amorphous Ti–Al–O (27.3 at.% Ti, 7.3 at.% Al and 65.5 at.% O); r2SCAN+rVV10 (remark: a learned potential made the glass; this method failed its lab check; its conductivities tend to be low); κ_AF at 100 K: 0.536 W/(m·K); κ_AF at 150 K: 0.806 W/(m·K); κ_AF at 200 K: 1.00 W/(m·K); κ_AF at 250 K: 1.15 W/(m·K); κ_AF at 400 K: 1.38 W/(m·K); κ_AF at 500 K: 1.46 W/(m·K)